Relaxed structures from a DFT study of interstitial Mo at the Frank partial of vacancy type in Si (Fd-3m)

They can include metastable forms and reference structures, such as a clean host or a free molecule. Learned potentials proposed many of the starting structures, and made any amorphous part.

The defect in the dipole's cell (MoSi616, charge -2), relaxed in r2SCAN:
617
Lattice="21.269 -20.057 -2.2998 19.0102 20.057 1.6686 0 0 15.3992" pbc="T T T"
Si 33.984 -6.026 -0.558
Si 34.003 -3.622 -0.57
Si 36.246 -2.78 -0.601
Si 31.807 -7.041 -0.524
Si 29.384 -3.232 -0.527
Si 22.968 -13.417 -0.353
Si 22.991 -11.074 -0.361
Si 29.695 -10.62 -0.439
Si 25.213 -10.23 -0.392
Si 25.23 -7.893 -0.398
Si 20.729 -7.303 -0.358
Si 27.399 -6.943 -0.444
Si 20.731 -4.994 -0.361
Si 27.451 -4.62 -0.415
Si 22.933 -4.231 -0.368
Si 18.636 -1.138 -0.377
Si 18.413 -17.28 -0.316
Si 20.686 -16.537 -0.331
Si 20.714 -14.191 -0.329
Si 16.166 -13.315 -0.286
Si 16.186 -10.953 -0.283
Si 18.467 -10.341 -0.322
Si 18.49 -8.021 -0.334
Si 14.015 -6.87 -0.288
Si 14.038 -4.537 -0.327
Si 16.346 -4.163 -0.346
Si 22.87 -1.942 -0.299
Si 11.751 -9.698 -0.183
Si 11.723 -7.312 -0.155
Si 25.017 -1.161 -0.213
Si 24.789 1.107 -0.199
Si 7.345 -6.045 -0.074
Si 27.016 1.536 -0.149
Si 7.382 -3.631 -0.034
Si 9.654 -2.883 -0.042
Si 0.556 0.385 0.036
Si 2.805 -0.385 0.054
Si 7.31 0.433 0.139
Si 9.547 -0.352 0.247
Si 30.658 0.555 1.032
Si 30.695 -3.902 1.342
Si 32.84 -2.82 1.341
Si 13.2 -1.366 1.272
Si 32.867 -0.367 1.278
Si 39.687 -0.383 1.324
Si 37.442 0.393 1.311
Si 30.639 -6.332 1.399
Mo 29.197 -1.434 1.382
Si 15.48 -1.137 1.425
Si 30.559 2.968 1.426
Si 32.845 3.677 1.395
Si 32.901 6.091 1.427
Si 26.348 -13.289 1.545
Si 26.369 -10.922 1.531
Si 28.548 -9.928 1.493
Si 28.562 -7.556 1.484
Si 24.094 -7.201 1.538
Si 24.099 -4.879 1.547
Si 26.285 -3.989 1.518
Si 26.5 -1.673 1.543
Si 15.444 1.128 1.523
Si 28.545 7.382 1.507
Si 28.511 9.763 1.533
Si 21.841 -17.298 1.591
Si 24.101 -16.507 1.58
Si 17.297 -14.125 1.631
Si 24.119 -14.149 1.57
Si 19.573 -13.434 1.601
Si 19.6 -11.097 1.599
Si 21.851 -10.345 1.57
Si 21.873 -8.015 1.564
Si 15.107 -7.736 1.632
Si 17.397 -7.233 1.595
Si 17.426 -4.935 1.579
Si 19.647 -4.225 1.57
Si 12.965 -3.649 1.596
Si 19.668 -1.919 1.553
Si 21.824 -1.16 1.602
Si 17.553 1.947 1.592
Si 23.955 4.188 1.638
Si 26.249 4.61 1.635
Si 26.254 6.938 1.612
Si 21.778 8.039 1.648
Si 24.066 10.991 1.619
Si 24.079 13.35 1.632
Si 12.831 -10.621 1.726
Si 15.104 -10.078 1.65
Si 21.739 1.144 1.658
Si 23.886 1.913 1.732
Si 17.359 4.225 1.673
Si 12.768 4.418 1.739
Si 19.56 5.002 1.657
Si 19.54 7.31 1.672
Si 14.977 7.808 1.716
Si 14.999 10.17 1.725
Si 21.786 10.359 1.651
Si 17.229 11.043 1.692
Si 17.251 13.397 1.696
Si 19.511 14.186 1.672
Si 19.541 16.536 1.682
Si 21.817 17.289 1.671
Si 8.403 -6.984 1.835
Si 10.65 -6.358 1.795
Si 10.659 -3.942 1.841
Si 27.946 0.527 1.769
Si 12.788 6.796 1.758
Si 10.533 10.604 1.783
Si 3.96 -3.55 1.92
Si 6.234 -2.802 1.908
Si 10.689 3.137 1.936
Si 6.218 3.646 1.942
Si 6.226 6.035 1.916
Si 8.404 7.037 1.882
Si 6.187 -0.392 2.037
Si 3.947 0.399 1.99
Si 3.981 2.79 1.954
Si 10.568 0.672 2.229
Si 12.615 -0.12 3.138
Si 36.246 -2.783 3.246
Si 36.302 -0.39 3.223
Si 34.071 0.422 3.192
Si 31.811 -7.056 3.312
Si 33.985 -6.034 3.275
Si 34.001 -3.632 3.25
Si 29.452 -3.297 3.282
Si 33.999 2.836 3.303
Si 36.273 3.569 3.284
Si 29.696 -10.622 3.412
Si 27.409 -6.924 3.43
Si 27.437 -4.594 3.444
Si 16.486 -1.896 3.369
Si 25.134 -1.15 3.424
Si 14.23 1.584 3.441
Si 29.626 4.061 3.392
Si 29.617 6.453 3.425
Si 31.864 7.053 3.369
Si 18.416 -17.282 3.533
Si 20.689 -16.537 3.52
Si 20.717 -14.19 3.522
Si 22.97 -13.414 3.499
Si 22.995 -11.07 3.492
Si 18.474 -10.333 3.53
Si 25.218 -10.223 3.463
Si 18.498 -8.013 3.517
Si 25.237 -7.883 3.462
Si 20.738 -7.294 3.494
Si 20.743 -4.982 3.493
Si 14.039 -4.537 3.523
Si 16.346 -4.163 3.503
Si 22.95 -4.219 3.476
Si 22.959 -1.923 3.472
Si 18.636 -1.139 3.46
Si 29.984 -0.906 3.48
Si 18.568 1.161 3.516
Si 25.166 7.795 3.543
Si 25.159 10.136 3.537
Si 27.434 10.69 3.475
Si 16.18 -13.304 3.567
Si 16.194 -10.943 3.569
Si 14.015 -6.869 3.562
Si 24.998 1.115 3.605
Si 20.713 1.929 3.568
Si 27.327 3.753 3.579
Si 13.971 3.867 3.638
Si 20.659 4.237 3.575
Si 16.16 4.82 3.608
Si 22.876 4.96 3.564
Si 16.147 7.147 3.631
Si 22.882 7.261 3.568
Si 18.374 7.995 3.602
Si 18.384 10.329 3.61
Si 20.639 11.099 3.582
Si 20.661 13.439 3.59
Si 16.101 14.14 3.625
Si 22.94 14.146 3.565
Si 16.125 16.505 3.621
Si 18.387 17.297 3.61
Si 11.752 -9.695 3.669
Si 11.724 -7.311 3.696
Si 11.648 7.491 3.695
Si 11.676 9.882 3.696
Si 13.853 10.893 3.655
Si 13.868 13.273 3.652
Si 7.344 -6.044 3.776
Si 7.381 -3.63 3.816
Si 9.653 -2.883 3.808
Si 27.293 1.44 3.794
Si 9.547 6.31 3.807
Si 2.807 -0.385 3.906
Si 0.559 0.384 3.887
Si 7.357 2.865 3.87
Si 9.54 3.882 3.855
Si 7.307 0.433 3.988
Si 9.545 -0.351 4.096
Si 13.199 -1.366 5.12
Si 33.053 -0.422 5.137
Si 30.88 0.449 5.132
Si 30.698 -3.92 5.168
Si 32.876 -2.85 5.176
Si 39.689 -0.383 5.175
Si 37.444 0.391 5.16
Si 28.558 -9.917 5.348
Si 28.592 -7.539 5.34
Si 30.683 -6.349 5.257
Si 15.479 -1.136 5.27
Si 30.621 2.99 5.291
Si 32.891 3.694 5.252
Si 32.918 6.104 5.278
Si 21.844 -17.296 5.442
Si 24.104 -16.503 5.431
Si 24.124 -14.144 5.421
Si 26.353 -13.282 5.397
Si 26.378 -10.912 5.383
Si 21.862 -10.327 5.422
Si 21.885 -7.993 5.418
Si 17.396 -7.233 5.444
Si 24.11 -7.16 5.392
Si 17.425 -4.934 5.429
Si 24.118 -4.829 5.404
Si 19.648 -4.223 5.417
Si 26.307 -3.9 5.378
Si 12.964 -3.648 5.445
Si 19.702 -1.917 5.369
Si 21.871 -1.163 5.391
Si 15.441 1.129 5.368
Si 17.551 1.947 5.432
Si 28.545 7.396 5.365
Si 28.51 9.773 5.39
Si 17.307 -14.118 5.483
Si 19.582 -13.425 5.453
Si 19.61 -11.086 5.45
Si 15.101 -10.081 5.501
Si 15.105 -7.737 5.482
Si 26.145 -1.586 5.474
Si 21.78 1.14 5.471
Si 23.942 1.883 5.514
Si 17.359 4.226 5.519
Si 23.959 4.168 5.477
Si 26.247 4.608 5.493
Si 19.56 5.003 5.502
Si 26.258 6.937 5.464
Si 19.538 7.311 5.519
Si 21.776 8.04 5.496
Si 21.785 10.36 5.5
Si 17.228 11.044 5.54
Si 24.064 10.993 5.468
Si 17.251 13.397 5.543
Si 24.077 13.352 5.481
Si 19.51 14.186 5.521
Si 19.541 16.536 5.531
Si 21.817 17.29 5.52
Si 12.827 -10.628 5.576
Si 10.649 -6.356 5.645
Si 12.767 4.418 5.588
Si 12.786 6.797 5.606
Si 14.976 7.808 5.564
Si 14.998 10.17 5.571
Si 10.538 10.597 5.628
Si 8.401 -6.979 5.687
Si 10.658 -3.941 5.69
Si 8.405 7.036 5.735
Si 3.958 -3.548 5.77
Si 6.233 -2.801 5.758
Si 27.775 0.113 5.785
Si 3.949 0.399 5.843
Si 3.982 2.789 5.805
Si 10.688 3.136 5.786
Si 6.219 3.645 5.794
Si 6.226 6.035 5.768
Si 6.189 -0.392 5.889
Si 10.569 0.671 6.079
Si 29.751 -0.671 6.862
Si 12.618 -0.122 6.987
Si 34.004 -6.051 7.132
Si 34.007 -3.652 7.104
Si 29.589 -3.155 7.105
Si 36.249 -2.791 7.098
Si 36.337 -0.395 7.095
Si 34.122 0.419 7.075
Si 36.291 3.574 7.138
Si 31.834 -7.073 7.172
Si 16.502 -1.895 7.205
Si 34.025 2.835 7.158
Si 29.619 4.029 7.231
Si 31.858 7.043 7.219
Si 22.983 -13.394 7.349
Si 23.014 -11.043 7.342
Si 29.7 -10.622 7.265
Si 25.242 -10.178 7.311
Si 25.277 -7.819 7.31
Si 20.727 -7.302 7.345
Si 27.466 -6.818 7.27
Si 20.728 -4.994 7.344
Si 27.506 -4.437 7.284
Si 22.93 -4.226 7.333
Si 18.657 -1.14 7.286
Si 18.58 1.16 7.345
Si 14.23 1.584 7.288
Si 29.608 6.437 7.272
Si 27.431 10.696 7.327
Si 18.427 -17.278 7.388
Si 20.698 -16.529 7.372
Si 20.727 -14.179 7.373
Si 16.17 -13.317 7.415
Si 16.186 -10.954 7.418
Si 18.468 -10.34 7.379
Si 18.488 -8.021 7.367
Si 14.014 -6.869 7.411
Si 14.038 -4.536 7.372
Si 16.346 -4.161 7.351
Si 22.8 -1.94 7.365
Si 24.915 -1.128 7.396
Si 20.729 1.925 7.383
Si 27.319 3.688 7.403
Si 20.657 4.233 7.417
Si 22.873 4.949 7.403
Si 22.882 7.253 7.41
Si 25.163 7.797 7.387
Si 25.157 10.138 7.385
Si 20.637 11.099 7.431
Si 20.66 13.439 7.44
Si 22.938 14.149 7.414
Si 11.748 -9.698 7.517
Si 11.723 -7.312 7.544
Si 24.872 1.14 7.501
Si 13.971 3.867 7.486
Si 16.161 4.819 7.456
Si 16.146 7.147 7.479
Si 11.649 7.488 7.546
Si 18.372 7.995 7.45
Si 11.678 9.88 7.545
Si 18.383 10.329 7.459
Si 13.855 10.891 7.502
Si 13.869 13.271 7.494
Si 16.102 14.139 7.472
Si 16.125 16.503 7.468
Si 18.387 17.297 7.46
Si 7.343 -6.041 7.626
Si 7.381 -3.628 7.666
Si 9.654 -2.881 7.657
Si 0.561 0.385 7.739
Si 27.151 1.381 7.654
Si 7.358 2.865 7.721
Si 9.542 3.879 7.707
Si 9.548 6.307 7.658
Si 2.808 -0.385 7.757
Si 7.309 0.432 7.84
Si 9.547 -0.352 7.947
Si 30.711 0.372 8.85
Si 32.952 -0.417 8.944
Si 32.888 -2.86 9.037
Si 13.216 -1.367 8.967
Si 39.702 -0.384 9.033
Si 37.463 0.392 9.026
Si 30.7 -6.324 9.095
Si 30.713 -3.889 9.054
Si 15.501 -1.136 9.116
Si 30.601 2.925 9.106
Si 32.873 3.665 9.096
Si 32.905 6.085 9.128
Si 26.357 -13.27 9.245
Si 26.384 -10.895 9.232
Si 28.564 -9.896 9.193
Si 28.598 -7.506 9.186
Si 24.116 -7.148 9.239
Si 24.125 -4.819 9.249
Si 26.317 -3.868 9.23
Si 19.635 -1.921 9.241
Si 15.451 1.129 9.21
Si 28.538 7.389 9.209
Si 28.506 9.769 9.236
Si 21.847 -17.292 9.294
Si 24.106 -16.498 9.281
Si 17.302 -14.123 9.332
Si 24.128 -14.136 9.271
Si 19.579 -13.425 9.302
Si 19.609 -11.086 9.299
Si 21.864 -10.322 9.27
Si 15.095 -10.087 9.349
Si 21.888 -7.989 9.265
Si 15.098 -7.743 9.331
Si 17.387 -7.239 9.293
Si 17.417 -4.941 9.278
Si 19.636 -4.228 9.269
Si 12.966 -3.647 9.295
Si 26.099 -1.569 9.349
Si 21.781 -1.157 9.287
Si 21.705 1.144 9.332
Si 17.561 1.944 9.269
Si 23.942 4.182 9.332
Si 26.241 4.59 9.315
Si 19.558 4.999 9.349
Si 26.251 6.925 9.299
Si 21.776 8.035 9.34
Si 21.784 10.356 9.347
Si 24.061 10.999 9.313
Si 24.076 13.356 9.329
Si 12.822 -10.635 9.423
Si 23.846 1.906 9.4
Si 17.359 4.222 9.366
Si 12.771 4.418 9.439
Si 19.538 7.308 9.366
Si 14.977 7.808 9.415
Si 14.998 10.171 9.422
Si 17.228 11.043 9.391
Si 17.25 13.397 9.394
Si 19.509 14.186 9.371
Si 19.538 16.536 9.383
Si 21.815 17.29 9.372
Si 8.402 -6.979 9.535
Si 10.65 -6.355 9.493
Si 10.659 -3.939 9.539
Si 12.788 6.797 9.458
Si 10.547 10.585 9.486
Si 3.96 -3.55 9.62
Si 6.234 -2.802 9.608
Si 10.693 3.134 9.636
Si 6.22 3.646 9.644
Si 6.228 6.036 9.619
Si 8.408 7.034 9.587
Si 6.188 -0.392 9.739
Si 27.701 0.156 9.669
Si 3.949 0.4 9.694
Si 3.982 2.791 9.656
Si 10.577 0.668 9.928
Si 29.689 -0.65 10.72
Si 12.629 -0.121 10.834
Si 36.294 -0.392 10.927
Si 34.059 0.41 10.898
Si 31.818 -7.042 11.034
Si 33.997 -6.039 10.988
Si 33.995 -3.64 10.982
Si 29.575 -3.13 10.979
Si 36.241 -2.788 10.957
Si 34.011 2.826 11.006
Si 36.282 3.569 10.986
Si 29.701 -10.621 11.108
Si 27.465 -6.813 11.121
Si 27.503 -4.431 11.14
Si 16.488 -1.897 11.072
Si 14.246 1.583 11.136
Si 29.607 4.001 11.064
Si 29.603 6.418 11.105
Si 31.85 7.034 11.067
Si 18.414 -17.279 11.239
Si 20.69 -16.53 11.221
Si 20.723 -14.18 11.222
Si 22.98 -13.395 11.198
Si 23.012 -11.043 11.19
Si 18.465 -10.342 11.227
Si 25.242 -10.176 11.161
Si 18.485 -8.024 11.215
Si 25.277 -7.817 11.157
Si 20.724 -7.304 11.191
Si 20.727 -4.997 11.19
Si 14.035 -4.539 11.222
Si 16.342 -4.164 11.202
Si 22.929 -4.229 11.181
Si 22.776 -1.945 11.224
Si 18.638 -1.14 11.171
Si 18.548 1.16 11.206
Si 27.296 3.717 11.242
Si 25.156 7.805 11.22
Si 25.154 10.143 11.225
Si 27.43 10.695 11.174
Si 16.165 -13.319 11.263
Si 16.183 -10.957 11.266
Si 14.012 -6.872 11.262
Si 24.885 -1.13 11.274
Si 20.687 1.929 11.252
Si 13.975 3.865 11.337
Si 20.648 4.237 11.271
Si 16.163 4.817 11.306
Si 22.863 4.956 11.261
Si 16.148 7.146 11.33
Si 22.876 7.258 11.263
Si 18.375 7.992 11.3
Si 18.383 10.327 11.309
Si 20.638 11.097 11.28
Si 20.66 13.437 11.29
Si 16.104 14.136 11.328
Si 22.938 14.146 11.265
Si 16.119 16.501 11.327
Si 18.385 17.296 11.313
Si 11.748 -9.699 11.365
Si 11.721 -7.313 11.393
Si 24.801 1.14 11.353
Si 11.652 7.487 11.401
Si 11.681 9.878 11.407
Si 13.858 10.888 11.359
Si 13.873 13.267 11.358
Si 7.344 -6.043 11.476
Si 7.382 -3.63 11.516
Si 9.655 -2.883 11.507
Si 27.059 1.433 11.496
Si 9.552 6.304 11.507
Si 2.81 -0.386 11.61
Si 0.564 0.388 11.596
Si 7.36 2.864 11.57
Si 9.545 3.877 11.555
Si 7.311 0.431 11.688
Si 9.55 -0.352 11.796
Si 30.719 0.392 12.703
Si 13.203 -1.365 12.821
Si 32.955 -0.404 12.812
Si 32.859 -2.839 12.91
Si 39.677 -0.382 12.876
Si 37.425 0.392 12.869
Si 30.59 2.922 12.949
Si 32.859 3.665 12.943
Si 28.562 -9.913 13.034
Si 28.593 -7.533 13.03
Si 30.666 -6.292 12.959
Si 30.654 -3.841 12.967
Si 15.484 -1.137 12.975
Si 32.9 6.083 12.977
Si 28.537 7.382 13.049
Si 21.842 -17.295 13.141
Si 24.103 -16.503 13.128
Si 24.124 -14.143 13.118
Si 26.354 -13.28 13.091
Si 19.606 -11.089 13.147
Si 26.379 -10.909 13.078
Si 21.859 -10.328 13.118
Si 21.883 -7.993 13.11
Si 17.39 -7.238 13.143
Si 24.108 -7.155 13.086
Si 17.418 -4.94 13.127
Si 24.126 -4.822 13.096
Si 19.638 -4.229 13.119
Si 26.319 -3.881 13.095
Si 12.965 -3.648 13.146
Si 19.663 -1.922 13.111
Si 15.447 1.129 13.072
Si 17.558 1.946 13.139
Si 26.22 4.641 13.142
Si 26.241 6.959 13.137
Si 28.508 9.764 13.079
Si 17.297 -14.124 13.181
Si 19.575 -13.428 13.15
Si 15.097 -10.086 13.198
Si 15.1 -7.742 13.181
Si 26.113 -1.568 13.197
Si 21.818 -1.162 13.174
Si 21.681 1.14 13.189
Si 17.359 4.225 13.221
Si 23.935 4.179 13.186
Si 19.559 5.002 13.206
Si 19.539 7.31 13.22
Si 21.777 8.039 13.195
Si 21.785 10.359 13.199
Si 17.23 11.041 13.242
Si 24.065 10.99 13.166
Si 17.251 13.395 13.248
Si 24.078 13.35 13.18
Si 19.511 14.184 13.223
Si 19.541 16.535 13.232
Si 21.817 17.289 13.221
Si 12.823 -10.631 13.273
Si 10.65 -6.358 13.344
Si 23.813 1.902 13.266
Si 12.771 4.414 13.29
Si 12.79 6.793 13.31
Si 14.979 7.806 13.267
Si 15 10.169 13.277
Si 10.539 10.603 13.337
Si 8.403 -6.984 13.384
Si 10.659 -3.941 13.39
Si 27.658 0.218 13.442
Si 8.409 7.035 13.43
Si 3.96 -3.551 13.469
Si 6.234 -2.802 13.458
Si 3.953 0.4 13.543
Si 3.984 2.791 13.504
Si 10.691 3.134 13.486
Si 6.221 3.647 13.491
Si 6.229 6.037 13.465
Si 6.191 -0.393 13.588
Si 10.571 0.67 13.779
Si 29.627 -0.612 14.49
Si 12.619 -0.121 14.688
Si 36.281 -0.388 14.788
Si 34.041 0.419 14.775
Si 36.268 3.569 14.837
Si 16.487 -1.896 14.922
Si 33.992 2.832 14.857
Si 29.596 4.014 14.909
Si 31.849 7.039 14.915
Si 14.235 1.583 14.992
Si 29.603 6.423 14.951
Si 27.433 10.689 15.023
Si 18.564 1.162 15.071
Si 20.709 1.929 15.127
Si 27.276 3.801 15.06
Si 20.655 4.237 15.127
Si 22.87 4.962 15.116
Si 22.881 7.262 15.116
Si 25.164 7.795 15.087
Si 25.158 10.135 15.084
Si 20.64 11.098 15.132
Si 20.662 13.437 15.141
Si 22.94 14.144 15.115
Si 13.973 3.865 15.189
Si 16.162 4.818 15.159
Si 16.148 7.146 15.182
Si 11.651 7.492 15.247
Si 18.375 7.993 15.152
Si 18.385 10.327 15.161
Si 13.855 10.895 15.209
Si 13.867 13.276 15.213
Si 16.101 14.14 15.178
Si 16.126 16.505 15.176
Si 18.388 17.297 15.161
Si 11.677 9.884 15.253
Si 7.359 2.866 15.419
Si 9.543 3.881 15.404
Si 9.549 6.31 15.356
